First-principles data

1. CsV$_2$P$_2$ in I4/mmm, #139, on the lattice of CsMn2P2: PBE electronic DOS in a window of about ±0.2 eV centered on the Fermi energy 0.918 states/eV per atom